First-principles data

HSE run on Ba2TaSbO6 (space group R3) finished: atomic volume = 16.4 Å3/atom
r²SCAN run on tetragonal Sc₅Ge₂N₄ (space group P4mm, No. 99), non-spin-polarized finished: formation energy per atom = -1.50 eV per atom
r²SCAN run on monoclinic LiSrCaMg₂ScN₄ (space group P2₁/m, No. 11) finished: magnetic moment per atom = 0.00 μB/atom
PBE0 run on tetragonal barium acetylide (space group I4/mmm, No. 139) finished: theoretical direct gap E_g^dir = 4.21 eV, D_calc = 3.88 g/cc, energy above the convex hull of competing phases = 77 meV per atom [measured: density 3.895 g/cm³ (tetragonal, X-ray)]
r²SCAN run on cubic Ba₂AuAs (space group Fm3̄m, No. 225), (111)-oriented surface finished: E_vac − E_VBM = 3.06 eV
r²SCAN run on tetragonal Na₄CaCr₃O₁₂ (space group I4̄2d, No. 122) finished: D_calc = 2.96 g/cc, energy of cohesion = 4.69 eV per atom
r²SCAN+rVV10 run on trigonal Ge₅Te₂ (space group P3̄m1, No. 164) finished: incompressibility = 56 GPa
DD-r²SCANH with spin-orbit coupling run on triclinic Li₁₁CuMo₆O₂₄ (space group P1, No. 1) finished: DD-r2SCANH minimum direct gap minus fundamental gap = 0.00 eV
r²SCAN+rVV10 run on cubic ordered In₀.₇₅Al₀.₂₅As (space group P4̄3m, No. 215) finished: magnetic moment per atom = 0.00 μB/atom
HSE run on rhombohedral Ca₃Mg₃Te₂O₁₂ (space group R3, No. 146) finished: theoretical direct gap E_g^dir = 5.14 eV
r²SCAN run on tetragonal ZrInAl₂ (space group I4/mmm, No. 139), (211)-oriented surface finished: specific surface energy = 1.31 J m-2
r²SCAN+rVV10 run on cubic SrMgZn₃Se₅ (space group P2₁3, No. 198) finished: formation energy per atom = -1.17 eV per atom
r²SCAN run on monoclinic Zr₂CO (space group C2/c, No. 15) finished: atomic volume = 12.6 Å3/atom
r²SCAN run on NbRh4Ge (space group P4/mmm) finished: D_calc = 11.20 g/cc, energy above the convex hull of competing phases = 90 meV per atom, energy of cohesion = 5.83 eV per atom, DOS(E_F) = 0.64 per eV per atom
r²SCAN run on tetragonal YMnBi₂ (space group P4/nmm, No. 129), neutral Mn vacancy (VMn), Mn-rich conditions finished: E_form = 0.15 eV
r²SCAN run on double perovskite strontium aluminum niobate finished: formation energy per atom = -3.29 eV per atom
r²SCAN run on δ-dinickel silicide, (013)-oriented surface, non-spin-polarized finished: electron work function = 5.10 eV [measured: Ni2Si (Pnma): work function 4.94 eV]
r²SCAN run on tetragonal HfZr₂Ge (space group P4₂/n, No. 86), (120)-oriented surface finished: electron work function = 3.67 eV
r²SCAN run on AgTaO3 (space group R-3) finished: shear modulus of elasticity = 16 GPa, Young's modulus E = 45 GPa
r²SCAN run on cubic Cs₂NaGe₃As (space group P2₁3, No. 198) finished: magnetic moment per atom = 0.00 μB/atom
r²SCAN+rVV10 run on rhombohedral Cs₃Pt₂ (space group R3̄, No. 148) finished: theoretical energy gap = 0.84 eV
r²SCAN run on chalcopyrite beryllium silicon nitride (space group I4̄2d, No. 122) finished: self-trapped hole (STH) binding energy = 0.14 eV, depth of the in-gap state of the self-trapped hole = 1.08 eV
r²SCAN run on hexagonal TiO₂ (titania) (space group P6₂22, No. 180) finished: electron self-trapping energy = 0.23 eV, electron polaron level below the CBM = 0.86 eV, depth of the self-trapped electron level on Ti = 0.86 eV
r²SCAN+rVV10 run on Mo13N24 (space group C2/m) finished: D_calc = 7.30 g/cc, energy above the convex hull of competing phases = 7 meV per atom, energy of cohesion = 5.72 eV per atom, DOS(E_F) = 0.02 per eV per atom